Simulation summary

| formula | functional | remark | result |
|---|---|---|---|
| a-Ge$_3$Te$_7$ | r2SCAN with HSE06's shift | a learned potential made the glass; this method failed a lab check: Tauc gap, between like materials | theoretical Tauc gap 0.578 eV |
| amorphous Ta62Te38 oxide | DFT (r2SCAN) | a learned potential made the glass | static dielectric constant 19.3 |
| a-Si-Ge-Al-O (cation ratio Si:Ge:Al = 71:15:14) | r2SCAN+rVV10 | a learned potential made the glass | density 2.510 g/cm³; Young's modulus 61.1 GPa; mean coordination of the cations 4.01; mean bond length 1.657 Å; formation energy -2.77 eV/atom |
| amorphous Zr67Hf17Ba16 oxide | DFT (r2SCAN) | a learned potential made the glass | static dielectric constant 20.5 |
| a-Si-Al-O (cation ratio Si:Al = 73:27) | DFT (r2SCAN) | a learned potential made the glass | formation energy -2.934 eV/atom |
| amorphous gallium-germanium-selenium (6 at.% Ga, 18 at.% Ge and 76 at.% Se) | r2SCAN+D3 | a learned potential made the glass | formation energy -0.164 eV/atom |
| a-Si$_{24.1}$B$_{8.8}$Al$_{7.2}$O$_{35.3}$N$_{24.6}$ | DFT (r2SCAN) | a learned potential made the glass | static dielectric constant 5.62 |
| a-In-W-Mg-O (cation ratio In:W:Mg = 67:20:13) | r2SCAN with HSE06's shift | a learned potential made the glass | theoretical Tauc gap 3.38 eV; refractive index at 633 nm 2.064 |
| amorphous gallium-tellurium-selenium (28 at.% Ga, 66 at.% Te and 6 at.% Se) | r2SCAN+rVV10 | a learned potential made the glass | density 5.374 g/cm³; Young's modulus 23.6 GPa; mean coordination 2.94; mean bond length 2.685 Å; formation energy -0.205 eV/atom |
| amorphous germanium-tellurium-selenium (28 at.% Ge, 23 at.% Te and 49 at.% Se) | r2SCAN with HSE06's shift | a learned potential made the glass; this method failed a lab check: Tauc gap, between like materials | theoretical Tauc gap 1.22 eV |
| a-Si$_{19.1}$Al$_{11.6}$Y$_{6.7}$O$_{56.3}$N$_{6.3}$ | DFT (r2SCAN) | a learned potential made the glass | formation energy -2.936 eV/atom |
| a-Ba-Bi-La-O (cation ratio Ba:Bi:La = 39:38:23) | r2SCAN with HSE06's shift | a learned potential made the glass | theoretical Tauc gap 3.31 eV; refractive index at 633 nm 2.058 |
| amorphous Hf78Al17Sr5 oxynitride with 29% N | r2SCAN+rVV10 | a learned potential made the glass | density 8.722 g/cm³; Young's modulus 148 GPa; mean coordination of the cations 5.89; mean bond length 2.124 Å; formation energy -3.01 eV/atom |
| amorphous Zn31Al30In26Ga13 oxide | r2SCAN+rVV10 | a learned potential made the glass | density 5.178 g/cm³; Young's modulus 114 GPa; mean coordination of the cations 4.73; mean bond length 1.975 Å; formation energy -2.20 eV/atom |
| amorphous germanium-selenium (23 at.% Ge and 77 at.% Se) | r2SCAN with HSE06's shift | a learned potential made the glass | refractive index at 1550 nm 2.490 |
| amorphous Al/La-doped HfO$_2$ (11 cation % Al and 6 cation % La) | DFT (r2SCAN) | a learned potential made the glass | static dielectric constant 19.0 |
| amorphous germanium-antimony-tellurium-selenium (16 at.% Ge, 19 at.% Sb, 22 at.% Te and 43 at.% Se) | r2SCAN+rVV10 | a learned potential made the glass | density 5.003 g/cm³; Young's modulus 17.5 GPa; mean coordination 2.55; mean bond length 2.585 Å; formation energy -0.125 eV/atom |
| a-Si-B-Al-O (cation ratio Si:B:Al = 54:35:11) | r2SCAN with HSE06's shift | a learned potential made the glass | theoretical Tauc gap 7.61 eV; refractive index at 633 nm 1.469 |
| a-Ge-Si-La-O (cation ratio Ge:Si:La = 68:27:5) | DFT (r2SCAN) | a learned potential made the glass | static dielectric constant 5.89 |
| amorphous Si72Sr28 oxide | r2SCAN+rVV10 | a learned potential made the glass | density 2.982 g/cm³; Young's modulus 59.1 GPa; mean coordination of the cations 4.72; mean bond length 2.006 Å; formation energy -3.09 eV/atom |
| amorphous Si32Ge13Te55 | DFT (r2SCAN) | a learned potential made the glass | static dielectric constant 13.1 |
| amorphous germanium-arsenic-selenium (25 at.% Ge, 40 at.% As and 35 at.% Se) | r2SCAN with HSE06's shift | a learned potential made the glass; this method failed a lab check: Tauc gap, between like materials | theoretical Tauc gap 1.05 eV |
| a-Zr-Sr-Ta-O (cation ratio Zr:Sr:Ta = 73:14:13) | DFT (r2SCAN) | a learned potential made the glass | static dielectric constant 22.1 |
| a-Ti-Zn-Ta-O (cation ratio Ti:Zn:Ta = 58:27:15) | r2SCAN+rVV10 | a learned potential made the glass | density 5.102 g/cm³; Young's modulus 109 GPa; mean coordination of the cations 5.35; mean bond length 1.960 Å; formation energy -2.92 eV/atom |
| iron-tungsten-silicon-phosphorus amorphous alloy (58 at.% Fe, 10 at.% W, 11 at.% Si and 21 at.% P) | DFT (r2SCAN) | a learned potential made the glass | density 8.148 g/cm³; mean coordination 11.4; mean bond length 2.559 Å; formation energy -0.0866 eV/atom |
| a-Si-Al-Y-O (cation ratio Si:Al:Y = 66:17:17) | r2SCAN+rVV10 | a learned potential made the glass | density 2.862 g/cm³; Young's modulus 77.7 GPa; mean coordination of the cations 4.36; mean bond length 1.810 Å; formation energy -3.14 eV/atom |
| amorphous gallium-silicon-selenium (13 at.% Ga, 7 at.% Si and 80 at.% Se) | a learned potential | - | density 4.035 g/cm³; number density 32.75 atoms/nm³ |
| amorphous Hf/Zr-doped La$_2$O$_3$ (11 cation % Hf and 5 cation % Zr) | r2SCAN with HSE06's shift | a learned potential made the glass | theoretical Tauc gap 5.09 eV; refractive index at 633 nm 2.096 |
| a-In-Sn-Zn-Al-O (cation ratio In:Sn:Zn:Al = 56:24:12:8) | r2SCAN+rVV10 | a learned potential made the glass | density 6.454 g/cm³; Young's modulus 113 GPa; mean coordination of the cations 5.43; mean bond length 2.097 Å; formation energy -1.87 eV/atom |
| amorphous Sc-doped ZrO$_2$ (6 cation % Sc) | r2SCAN+rVV10 | a learned potential made the glass | density 5.426 g/cm³; Young's modulus 136 GPa; mean coordination of the cations 6.59; mean bond length 2.136 Å; formation energy -3.66 eV/atom |
| amorphous Sn69In26Zn5 oxide | r2SCAN with HSE06's shift | a learned potential made the glass | theoretical Tauc gap 2.20 eV; refractive index at 633 nm 2.094 |
| amorphous iron-cobalt-silicon-boron (34 at.% Fe, 23 at.% Co, 15 at.% Si and 28 at.% B) | DFT (r2SCAN) | a learned potential made the glass | density 6.864 g/cm³; mean coordination 11.6; mean bond length 2.377 Å; formation energy -0.0698 eV/atom |